Relaxed structures from a DFT study of interstitial H near the interface of amorphous Al2O3 on amorphous Si3N4

They can include metastable forms and reference structures, such as a clean host or a free molecule. Learned potentials proposed many of the starting structures, and made any amorphous part.

A periodic cell (Al52HN72O78Si54, charge +1), relaxed in r2SCAN:
257
Lattice="11 0 0 0 11 0 0 0 22.616" pbc="T T T"
N 6.566 2.716 0.234
Si 0.672 3.406 0.207
H 3.554 4.712 0.222
Si 5.715 1.213 0.264
Si 0.77 6.308 0.306
N 10.634 2.001 0.445
O 10.906 4.897 0.439
N 0.087 10.348 0.425
O 10.932 7.655 0.538
Si 5.885 4.246 0.694
Si 10.057 9.022 0.684
Al 1.971 10.008 0.839
Al 8.66 2.371 0.917
O 8.499 0.572 1.075
Si 3.053 1.964 1.25
N 1.974 3.424 1.333
N 6.837 9.119 1.395
Si 0.219 0.742 1.522
N 1.907 0.736 1.463
N 1.969 6.137 1.513
Si 3.229 7.319 1.476
N 8.645 6.046 1.62
N 5.96 0.562 1.813
Si 7.418 10.706 1.983
N 2.49 8.761 2.058
N 9.409 9.077 2.23
N 6.254 4.668 2.325
N 4.622 7 2.449
Si 1.926 4.75 2.529
Si 8.621 7.517 2.545
N 4.061 1.996 2.641
N 8.726 3.183 2.639
Si 8.002 4.757 2.604
Si 5.838 8.332 2.571
Si 4.823 0.415 3.107
N 10.874 0.363 3.163
Si 4.971 5.471 3.232
N 4.866 9.565 3.236
N 3.444 4.608 3.385
N 7.111 7.48 3.38
Si 3.22 9.277 3.503
Si 9.649 10.167 3.577
N 8.05 10.823 3.626
N 0.58 4.825 3.828
N 9.678 7.204 3.834
Si 3.433 2.935 3.893
N 2.926 10.969 3.906
Si 1.361 0.796 4.001
N 1.744 2.462 4.066
Si 8.8 3.142 4.394
N 8.473 5.007 4.362
Si 10.27 5.778 4.439
N 5.601 0.752 4.58
Si 7.23 6.423 4.727
N 5.715 5.624 4.816
Si 7.203 0.451 4.976
Si 0.767 3.505 5.001
N 2.733 8.807 5.137
N 10.045 9.479 5.127
N 7.678 2.228 5.298
Si 9.477 7.879 5.411
N 4.087 2.795 5.467
N 10.216 2.952 5.466
N 1.172 0.221 5.636
Si 2.739 10.507 5.618
Si 4.926 1.375 5.969
N 10.435 6.558 5.997
N 7.8 7.443 5.973
N 7.216 10.309 6.326
Si 10.874 10.423 6.33
N 1.515 3.783 6.511
Si 5.206 5.542 6.452
Si 2.966 7.844 6.496
N 3.82 0.285 6.66
N 4.656 7.262 6.703
Si 7.184 2.929 6.827
Si 3.196 3.468 6.762
N 9.726 0.551 6.959
N 3.799 4.982 7.107
Si 7.272 8.659 7.055
N 6.086 1.645 7.224
Si 10.031 2.207 7.165
N 1.862 6.743 7.245
N 6.286 4.396 7.282
Si 0.175 6.464 7.496
Si 8.36 10.733 7.537
N 0.457 9.471 7.62
N 8.792 9.069 7.719
N 8.628 2.906 7.831
N 3.204 8.988 7.848
N 3.486 2.537 8.172
Si 0.877 3.934 8.158
Si 4.589 8.015 8.236
Si 3.538 0.843 8.258
Si 2.932 5.861 8.288
N 0.271 2.377 8.448
N 10.679 5.066 8.439
N 6.227 8.417 8.536
Si 10.174 8.892 8.614
Si 1.838 9.658 8.638
N 2.061 0.324 8.847
N 10.625 7.355 8.845
Si 6.287 1.137 8.871
N 7.649 0.09 9.063
Si 6.042 4.088 9.07
N 2.14 4.609 9.095
N 4.788 0.5 9.396
N 3.841 6.9 9.395
Si 8.3 3.274 9.494
N 6.713 2.58 9.61
Si 3.256 3.444 9.641
N 7.515 4.844 9.586
Si 1.185 1.538 9.69
Si 10.568 6.078 9.909
N 4.665 4.323 10.034
N 9.94 9.758 10.014
Si 6.213 8.456 10.281
N 1.605 9.134 10.264
Si 8.408 10.334 10.442
N 2.314 2.464 10.654
Al 3.084 8.132 10.703
N 9.368 3.093 10.818
N 4.715 9.117 10.824
Si 7.678 5.786 10.899
O 9.214 6.268 10.89
O 6.298 6.772 10.853
N 0.268 0.839 10.969
O 0.715 6.013 11.022
Si 0.322 10.047 10.98
Si 4.589 10.856 10.96
Al 4.582 5.83 11.066
N 7.485 9.064 11.204
Si 9.846 1.614 11.567
N 8.662 0.447 11.677
O 3.247 0.11 11.924
O 3.435 6.925 11.961
N 5.678 0.451 12.133
Al 2.645 1.762 12.325
Al 9.215 4.013 12.426
O 7.678 5.015 12.432
O 0.042 9.641 12.477
Al 0.93 5.848 12.73
O 4.972 5.19 12.809
Al 7.356 0.327 12.892
Al 7.303 8.475 12.983
O 3.984 2.791 13.054
O 9.817 2.352 13.186
O 10.559 4.75 13.209
O 1.98 4.481 13.304
Al 5.344 1.789 13.43
Al 4.746 10.267 13.421
Al 4.293 7.286 13.499
O 6.158 7.26 13.498
O 1.419 1.729 13.714
O 1.101 7.21 13.73
Al 9.93 9.742 13.729
Al 6.501 5.508 13.822
O 8.881 8.28 13.814
O 7.084 1.811 13.915
Al 0.615 3.404 13.88
Al 3.667 4.427 13.903
O 3.92 8.893 13.937
O 6.61 9.864 13.892
O 8.731 10.925 14.256
O 4.46 0.63 14.481
Al 8.787 1.732 14.841
O 3.775 6.187 14.781
O 0.228 9.87 14.953
Al 0.975 0.552 15.051
O 5.971 4.291 15.144
O 7.882 5.966 15.078
Al 0.846 8.201 15.054
Al 8.811 7.424 15.414
O 8.761 3.428 15.514
O 0.537 3.664 15.641
O 3.393 3.706 15.604
Al 7.437 10.26 15.56
O 10.486 1.305 15.711
O 10.513 7.369 16.01
O 2.32 0.131 16.093
Al 4.224 0.276 16.203
Al 7.478 4.571 16.181
O 2.169 8.291 16.216
Al 3.086 6.782 16.255
O 8.051 8.755 16.335
O 8.14 0.859 16.432
O 5.988 10.703 16.416
Al 4.942 3.483 16.477
Al 1.986 3.923 16.635
Al 10.096 3.53 16.673
O 1.779 5.692 16.763
O 4.849 1.786 16.883
Al 9.86 0.763 17.325
Al 6.576 1.302 17.288
O 6.827 3.183 17.344
Al 0.158 6.279 17.258
Al 2.267 9.735 17.289
O 9.799 5.14 17.424
O 6.79 5.684 17.542
O 4.148 6.88 17.643
O 3.916 10.166 17.641
O 9.623 2.431 17.998
O 1.57 3.147 18.118
O 4.561 4.197 18.059
O 9.462 10.165 18.065
O 0.49 0.613 18.23
Al 5.844 6.983 18.213
Al 8.116 8.943 18.231
O 6.288 8.641 18.32
O 1.269 9.207 18.617
Al 6.338 4.322 18.713
Al 5.329 10.122 18.709
O 6.63 0.399 18.85
O 8.859 7.434 18.855
O 0.554 6.449 18.967
Al 1.599 1.698 19.108
Al 3.627 6.269 19.257
Al 10.864 10.222 19.261
Al 9.314 5.742 19.354
Al 9.199 3.107 19.549
Al 3.986 3.41 19.601
O 7.954 4.471 19.58
O 3.319 1.781 19.651
O 10.406 4.345 19.849
O 2.846 4.825 19.831
O 5.333 6.208 19.82
Al 1.192 7.842 19.904
O 3.004 7.732 20.015
O 7.911 9.467 20.12
O 5.682 3.454 20.153
Al 1.075 4.859 20.25
O 4.432 10.207 20.235
Al 7.811 0.309 20.309
O 9.764 0.301 20.419
O 8.048 2.083 20.378
O 10.779 8.798 20.445
Al 9.125 8.168 20.612
O 1.38 0.692 20.661
Al 3.285 0.467 21.035
O 9.156 6.432 21.086
Al 7.176 3.44 21.207
Al 3.966 8.742 21.241
O 1.224 3.407 21.31
O 1.162 6.356 21.34
O 5.77 8.139 21.518
Al 10.911 0.652 21.661
Al 5.305 6.365 21.748
O 6.604 0.109 21.808
O 2.806 9.888 21.955
O 8.75 3.724 22.24
O 6.825 5.292 22.195
Al 6.958 9.284 22.177
O 8.784 8.822 22.278
N 4.037 1.429 22.501
Al 8.732 5.467 22.5
O 3.717 7.443 22.529
N 4.514 4.877 22.588

A periodic cell (Al52HN72O78Si54, net moment 1 μB), relaxed in r2SCAN:
257
Lattice="11 0 0 0 11 0 0 0 22.616" pbc="T T T"
Si 0.876 6.197 0.145
Si 5.848 1.144 0.214
N 6.6 2.683 0.212
O 0.106 4.738 0.224
N 4.524 4.853 0.284
N 10.738 1.918 0.411
N 0.126 10.229 0.433
O 0.012 7.521 0.51
Si 10.134 8.886 0.709
Al 2.005 9.884 0.738
N 2.269 3.228 0.807
Si 5.998 4.202 0.758
Al 8.819 2.361 0.964
O 8.589 0.563 1.089
Si 3.152 1.755 1.09
N 2.193 6.036 1.185
N 1.98 0.6 1.321
Si 3.142 4.621 1.29
Si 3.306 7.316 1.409
N 6.887 9.129 1.371
Si 0.312 0.647 1.508
N 8.777 6.035 1.663
N 6.044 0.563 1.79
N 2.486 8.683 2.018
Si 7.487 10.696 1.973
N 6.431 4.655 2.342
N 9.496 8.995 2.256
N 4.692 6.993 2.392
N 4.042 1.887 2.545
Si 5.857 8.339 2.525
Si 8.661 7.486 2.62
N 8.839 3.158 2.68
Si 8.148 4.738 2.662
N 3.67 4.492 2.98
N 10.926 0.32 3.141
Si 4.875 0.396 3.051
N 4.832 9.576 3.142
Si 5.097 5.453 3.171
N 7.097 7.477 3.347
Si 3.185 9.285 3.463
Si 9.694 10.135 3.582
N 8.084 10.788 3.622
Si 3.37 2.946 3.723
N 2.857 10.956 3.894
N 1.686 2.51 3.975
N 9.513 7.218 4.034
Si 1.334 0.842 4.058
N 0.379 4.935 4.125
Si 8.862 3.107 4.438
N 8.428 4.978 4.443
N 5.61 0.734 4.542
Si 10.164 5.827 4.688
Si 7.226 6.431 4.714
N 5.691 5.638 4.791
Si 7.214 0.442 4.965
Si 0.712 3.575 4.98
N 2.737 8.799 5.115
N 10.036 9.513 5.158
N 7.68 2.2 5.289
N 4.026 2.802 5.351
N 10.237 2.799 5.494
Si 9.342 7.975 5.575
Si 2.726 10.499 5.595
N 1.17 0.247 5.684
Si 4.899 1.402 5.9
N 7.64 7.475 5.992
N 10.258 6.686 6.213
N 7.204 10.315 6.334
Si 5.194 5.536 6.422
Si 10.879 10.426 6.357
N 1.494 3.729 6.521
Si 2.942 7.834 6.481
N 3.821 0.288 6.62
Si 3.166 3.45 6.698
N 4.629 7.251 6.708
Si 7.182 2.919 6.806
N 9.736 0.513 7.045
N 3.781 4.965 7.06
Si 7.185 8.67 7.081
N 6.051 1.656 7.188
Si 10.037 2.175 7.173
N 1.839 6.736 7.245
N 6.282 4.395 7.262
Si 8.358 10.701 7.541
Si 0.159 6.505 7.582
N 0.444 9.432 7.627
N 8.78 9.007 7.679
N 8.626 2.897 7.821
N 3.185 8.987 7.835
N 3.494 2.531 8.129
Si 0.873 3.926 8.147
Si 3.528 0.838 8.22
Si 4.556 8.004 8.235
Si 2.928 5.841 8.257
N 0.253 2.379 8.479
N 10.687 5.072 8.482
N 6.182 8.432 8.559
Si 10.156 8.867 8.624
Si 1.825 9.654 8.635
N 2.049 0.323 8.823
Si 6.266 1.131 8.83
N 7.614 0.06 9.048
Si 6.042 4.082 9.042
N 10.667 7.371 8.976
N 2.146 4.598 9.083
N 4.771 0.491 9.376
N 3.821 6.89 9.392
Si 8.299 3.265 9.483
N 6.709 2.567 9.581
Si 3.264 3.43 9.603
N 7.51 4.836 9.585
Si 1.185 1.535 9.686
N 4.668 4.314 10.012
Si 10.583 6.04 9.963
N 9.917 9.797 9.981
Si 6.193 8.452 10.297
N 1.606 9.15 10.271
Si 8.386 10.344 10.436
N 2.339 2.449 10.638
Al 3.07 8.124 10.705
N 9.359 3.095 10.824
Si 7.666 5.76 10.911
O 9.22 6.2 10.944
O 6.293 6.761 10.856
N 4.702 9.115 10.854
Si 4.586 10.862 10.947
N 0.275 0.839 10.982
Si 0.302 10.049 10.963
Al 4.57 5.809 11.057
O 0.728 5.933 11.071
N 7.477 9.062 11.204
Si 9.845 1.616 11.565
N 8.649 0.459 11.665
O 3.256 0.108 11.941
O 3.435 6.911 11.956
N 5.678 0.453 12.124
Al 2.652 1.765 12.32
Al 9.227 4.025 12.43
O 7.66 4.99 12.447
O 10.992 9.592 12.438
O 4.965 5.17 12.807
Al 0.947 5.815 12.772
Al 7.354 0.32 12.888
Al 7.295 8.472 12.982
O 3.985 2.777 13.09
O 9.826 2.343 13.188
O 10.564 4.734 13.267
Al 5.352 1.776 13.44
O 1.989 4.454 13.357
Al 4.726 10.257 13.39
Al 4.291 7.276 13.49
O 6.153 7.253 13.489
O 1.43 1.712 13.713
O 1.149 7.209 13.712
Al 9.933 9.723 13.727
Al 6.484 5.498 13.827
O 8.874 8.268 13.804
O 7.088 1.796 13.923
Al 0.622 3.374 13.914
Al 3.683 4.41 13.95
O 3.915 8.882 13.933
O 6.609 9.862 13.894
O 8.74 10.914 14.245
O 4.483 0.602 14.487
Al 8.803 1.72 14.837
O 3.809 6.175 14.783
O 0.269 9.865 14.907
Al 0.994 0.541 15.049
Al 0.884 8.203 15.029
O 7.862 5.969 15.083
O 5.944 4.288 15.164
Al 8.814 7.419 15.401
O 8.749 3.428 15.492
Al 7.461 10.265 15.559
O 10.497 1.264 15.705
O 0.55 3.579 15.687
O 3.384 3.688 15.673
O 10.525 7.392 15.957
O 2.332 0.137 16.108
Al 4.25 0.267 16.203
Al 7.463 4.57 16.187
Al 3.103 6.768 16.249
O 2.196 8.284 16.206
O 8.1 8.77 16.328
O 8.16 0.867 16.424
Al 4.935 3.475 16.541
O 6.025 10.684 16.46
O 1.753 5.689 16.606
Al 10.069 3.573 16.655
Al 1.968 3.934 16.698
O 4.885 1.765 16.883
Al 0.162 6.292 17.188
Al 9.904 0.799 17.349
Al 6.617 1.319 17.294
Al 2.322 9.725 17.269
O 6.822 3.196 17.358
O 9.779 5.185 17.354
O 6.802 5.673 17.561
O 4.167 6.816 17.643
O 3.974 10.108 17.587
O 9.588 2.479 17.965
O 4.54 4.146 18.147
O 9.555 10.18 18.054
Al 5.858 6.97 18.229
Al 8.201 8.951 18.219
O 0.476 0.785 18.339
O 1.45 3.422 18.305
O 6.363 8.608 18.3
O 1.342 9.261 18.61
Al 5.422 10.108 18.608
O 6.714 0.395 18.841
Al 6.307 4.327 18.753
O 0.78 6.438 18.812
O 8.963 7.44 18.817
Al 3.675 6.182 19.274
Al 10.972 10.272 19.278
Al 1.474 1.897 19.377
Al 9.198 5.762 19.366
Al 9.216 3.147 19.523
O 3.259 1.717 19.579
O 7.928 4.467 19.596
Al 4.022 3.323 19.798
O 10.347 4.46 19.788
O 5.385 6.137 19.835
Al 1.099 4.796 19.914
Al 1.276 7.806 19.863
O 2.923 4.788 19.97
O 3.096 7.696 19.978
O 7.995 9.443 20.087
O 4.528 10.156 20.145
O 5.765 3.387 20.175
Al 7.901 0.288 20.294
O 9.791 0.242 20.445
O 8.147 2.077 20.389
O 10.862 8.772 20.407
Al 9.209 8.174 20.599
O 1.397 0.518 20.687
Al 3.306 0.329 20.899
O 1.053 3.123 20.918
O 9.093 6.445 21.083
Al 7.243 3.404 21.224
O 1.139 6.318 21.157
Al 4.106 8.693 21.153
O 5.915 8.088 21.449
H 3.941 2.793 21.566
Al 10.933 0.513 21.691
O 6.736 0.066 21.783
Al 5.334 6.336 21.841
O 2.889 9.773 21.877
O 6.842 5.268 22.214
Al 7.058 9.235 22.162
O 8.792 3.733 22.297
O 8.866 8.775 22.279
N 4.172 1.25 22.366
Al 8.725 5.489 22.525
O 3.92 7.453 22.487
Si 0.786 3.252 22.566

A periodic cell (Al52HN72O78Si54, net moment 1 μB), relaxed in r2SCAN:
257
Lattice="11 0 0 0 11 0 0 0 22.616" pbc="T T T"
Si 0.74 3.323 0.053
Si 5.808 1.189 0.208
N 6.655 2.694 0.182
Si 0.928 6.29 0.168
O 0.026 4.875 0.304
N 10.686 1.969 0.407
N 0.111 10.289 0.397
N 4.358 4.493 0.453
O 0.02 7.577 0.515
Si 5.998 4.185 0.746
Si 10.127 8.951 0.695
Al 1.994 9.93 0.74
Al 8.705 2.37 0.934
N 2.115 3.242 1.038
O 8.572 0.56 1.084
Si 3.131 1.79 1.127
N 2.223 6.071 1.21
N 1.953 0.632 1.353
Si 3.392 7.319 1.353
N 6.884 9.153 1.359
Si 0.277 0.687 1.49
Si 2.999 4.591 1.524
N 8.776 6.035 1.669
N 6.03 0.595 1.789
N 2.562 8.691 1.956
Si 7.463 10.72 1.977
N 9.504 9.007 2.249
N 6.393 4.661 2.33
N 4.729 6.973 2.364
Si 5.888 8.343 2.519
N 4.034 1.912 2.584
Si 8.118 4.746 2.65
Si 8.688 7.489 2.615
N 8.798 3.162 2.667
N 10.911 0.334 3.132
Si 4.868 0.407 3.057
N 3.63 4.534 3.132
Si 5.097 5.459 3.208
N 4.863 9.566 3.156
N 7.121 7.478 3.34
Si 3.213 9.269 3.444
Si 9.687 10.148 3.576
N 8.075 10.795 3.62
Si 3.373 2.931 3.79
N 2.868 10.937 3.877
Si 1.338 0.826 4.038
N 1.694 2.493 4.016
N 9.545 7.222 4.023
N 0.376 4.912 4.106
Si 8.848 3.114 4.429
N 8.421 4.986 4.432
N 5.606 0.73 4.551
Si 10.173 5.821 4.674
Si 7.24 6.437 4.714
N 5.707 5.651 4.806
Si 7.212 0.443 4.967
Si 0.708 3.564 4.99
N 2.748 8.78 5.096
N 10.031 9.518 5.15
N 7.673 2.203 5.288
N 4.041 2.793 5.39
N 10.224 2.808 5.496
Si 9.358 7.973 5.566
Si 2.732 10.481 5.583
N 1.176 0.222 5.663
Si 4.903 1.386 5.918
N 7.657 7.479 5.986
N 10.268 6.676 6.203
N 7.208 10.313 6.333
Si 10.88 10.422 6.35
Si 5.199 5.533 6.435
N 1.494 3.733 6.527
Si 2.947 7.824 6.473
N 3.817 0.274 6.62
Si 3.166 3.447 6.719
N 4.634 7.246 6.709
Si 7.18 2.913 6.809
N 9.74 0.512 7.04
N 3.785 4.963 7.069
Si 7.192 8.669 7.078
N 6.056 1.646 7.197
Si 10.032 2.175 7.173
N 1.842 6.729 7.239
N 6.281 4.387 7.266
Si 8.363 10.7 7.541
Si 0.162 6.499 7.577
N 0.443 9.429 7.619
N 8.783 9.007 7.679
N 8.621 2.888 7.826
N 3.182 8.98 7.825
N 3.491 2.523 8.14
Si 3.525 0.829 8.221
Si 0.867 3.925 8.153
Si 4.556 8.004 8.233
Si 2.926 5.839 8.261
N 0.25 2.376 8.477
N 10.681 5.069 8.481
N 6.184 8.428 8.555
Si 10.159 8.863 8.62
Si 1.823 9.647 8.628
N 2.045 0.317 8.818
Si 6.267 1.122 8.838
N 7.616 0.053 9.047
Si 6.039 4.072 9.047
N 10.678 7.369 8.969
N 2.143 4.596 9.087
N 4.77 0.481 9.375
N 3.819 6.889 9.389
Si 8.295 3.258 9.486
N 6.705 2.559 9.59
Si 3.259 3.426 9.609
N 7.508 4.828 9.581
Si 1.182 1.53 9.682
N 4.664 4.31 10.012
Si 10.575 6.042 9.96
N 9.918 9.786 9.981
Si 6.194 8.447 10.294
N 1.607 9.146 10.265
Si 8.387 10.336 10.434
N 2.331 2.445 10.636
Al 3.068 8.122 10.704
N 9.358 3.091 10.823
O 6.29 6.757 10.847
N 4.701 9.108 10.845
Si 7.665 5.758 10.902
O 9.207 6.224 10.927
Si 4.584 10.852 10.945
N 0.273 0.832 10.974
Al 4.565 5.81 11.05
Si 0.303 10.044 10.961
O 0.712 5.924 11.074
N 7.477 9.056 11.204
Si 9.844 1.609 11.56
N 8.647 0.455 11.657
O 3.254 0.103 11.934
O 3.429 6.909 11.953
N 5.681 0.441 12.117
Al 2.646 1.758 12.315
Al 9.217 4.005 12.437
O 7.659 4.983 12.433
O 10.997 9.595 12.438
O 4.959 5.167 12.793
Al 0.924 5.804 12.777
Al 7.357 0.307 12.884
Al 7.298 8.462 12.982
O 3.985 2.774 13.065
O 9.825 2.331 13.183
O 10.546 4.724 13.276
Al 5.357 1.776 13.417
O 1.97 4.443 13.352
Al 4.734 10.254 13.394
O 6.151 7.244 13.481
Al 4.29 7.273 13.484
O 1.425 1.705 13.701
O 1.124 7.197 13.719
Al 9.932 9.706 13.724
Al 6.484 5.489 13.807
O 8.876 8.251 13.804
O 7.093 1.792 13.906
Al 0.606 3.36 13.923
Al 3.668 4.405 13.923
O 3.918 8.879 13.928
O 6.604 9.849 13.892
O 8.731 10.893 14.231
O 4.494 0.611 14.477
Al 8.806 1.704 14.828
O 3.805 6.166 14.772
O 0.258 9.843 14.91
Al 0.991 0.521 15.024
Al 0.864 8.182 15.045
O 5.957 4.265 15.123
O 7.868 5.95 15.059
Al 8.814 7.398 15.403
O 8.757 3.412 15.49
O 3.377 3.67 15.636
Al 7.453 10.245 15.559
O 10.49 1.233 15.667
O 0.534 3.551 15.701
O 10.517 7.375 15.988
O 2.34 0.128 16.066
Al 4.243 0.265 16.191
Al 7.472 4.555 16.162
Al 3.084 6.767 16.23
O 2.19 8.287 16.198
O 8.076 8.737 16.326
O 8.156 0.845 16.405
Al 4.948 3.461 16.467
O 6.014 10.682 16.451
O 1.742 5.678 16.583
Al 10.05 3.557 16.689
Al 1.967 3.924 16.676
O 4.874 1.766 16.887
Al 0.164 6.269 17.221
Al 9.913 0.763 17.311
Al 6.623 1.315 17.279
O 6.828 3.181 17.326
Al 2.296 9.743 17.258
O 9.784 5.168 17.381
O 6.793 5.663 17.513
O 4.151 6.841 17.622
O 3.951 10.122 17.586
O 9.607 2.428 17.965
O 4.566 4.187 18.039
O 9.54 10.142 18.017
Al 5.86 6.978 18.152
Al 8.187 8.922 18.23
O 0.523 0.679 18.255
O 1.517 3.414 18.31
O 6.342 8.621 18.287
O 1.321 9.22 18.587
Al 5.402 10.127 18.603
Al 6.341 4.295 18.718
O 6.697 0.409 18.831
O 0.868 6.416 18.825
O 8.92 7.391 18.859
Al 10.936 10.223 19.241
Al 3.664 6.272 19.266
Al 1.39 1.87 19.356
Al 9.141 5.678 19.417
Al 3.989 3.36 19.539
O 3.212 1.8 19.641
Al 9.672 2.809 19.71
O 7.814 4.55 19.681
O 10.368 4.458 19.823
O 5.385 6.252 19.796
Al 1.279 7.829 19.847
Al 1.137 4.831 19.976
O 2.998 4.828 19.957
O 3.095 7.766 19.983
O 7.997 9.451 20.073
O 4.495 10.236 20.136
O 5.651 3.409 20.163
Al 7.877 0.321 20.267
O 9.768 0.194 20.408
O 8.166 2.105 20.374
O 10.849 8.75 20.393
Al 9.197 8.15 20.6
O 1.411 0.555 20.705
Al 3.308 0.416 20.944
O 1.223 3.363 21.116
Al 7.271 3.49 21.143
O 9.15 6.431 21.142
Al 4.104 8.768 21.132
O 1.196 6.359 21.192
O 5.95 8.27 21.366
Al 10.906 0.616 21.632
Al 5.556 6.561 21.618
O 6.717 0.115 21.77
O 2.901 9.789 21.903
H 4.049 4.15 22.166
O 6.62 5.266 22.187
Al 7.099 9.339 22.158
O 8.781 3.779 22.302
O 8.869 8.805 22.268
N 4.141 1.311 22.41
O 4.048 7.36 22.418
Al 9.193 5.439 22.607
